DFT results

Crystal, Symmetry, Case, Functional, Result, experimental value
stannite Cu2HgGeS4, -, -0.75% uniaxial strain along [110], MACE-MPA-0 (machine-learned potential), lowest optical phonon frequency at Γ (imaginary shown as negative) 41.15 cm-1, -
Sr8RuIr3, Pm-3m, -, TM, density of states N(E) averaged over approximately E_F ± 0.4 eV 0.761 states/eV per atom, -
4H-zinc sulfide, -, +1% uniaxial strain along [0001], HSE06, calculated electronic band gap 3.24 eV, "unstrained ZnS (4H, P63mc): band gap 3.85 eV"
Co3Si, P6_3/mmc, "+3% biaxial strain in the (10-10) plane, other dimensions held", PBEsol, calculated electronic band gap 0.00 eV, "unstrained Co3Si (phase not stated): band gap 0 eV (metallic, no gap)"
Au2PbSb2, C2/m, -, PBEsol, volume 24.5 Å³/atom, -
MgHgO2, R-3m, +1% uniaxial strain along [1-100], MACE-MPA-0 (machine-learned potential), volume 14.1 Å³/atom, -
YLuB2, P-1, -, PET-OMAD-S (machine-learned potential), polycrystalline transverse sound velocity 2.664 km s⁻¹; θ_D from the mean sound velocity 345.0 K, -
ordered Si0.5Ge0.5SSe, P1, -, r2SCAN, volume 25.4 Å³/atom, -
Ga3AlBP5, R3m, -1.5% uniaxial strain along [11-20], PET-MAD-S 1.6+D3(BJ) (machine-learned potential), lowest optical phonon frequency at Γ (imaginary shown as negative) 64.64 cm-1, -
CaMg2Sb2, P-3m1, at 6 GPa, PET-OMAD-S (machine-learned potential), modulus of rigidity (Hill average) 33.19 GPa; E_VRH 84.85 GPa; C11 110.1 GPa; C12 47.30 GPa; C13 43.09 GPa; C33 90.37 GPa, -
PbZn3Hg2S5Se, Cm, -, HSE06, calculated E_g^dir 1.738 eV, -
In4BiSb3, P-43m, "+2.4% uniaxial strain along [001], other dimensions held", r2SCAN, lowest optical phonon frequency at Γ (imaginary shown as negative) 35.65 cm-1, -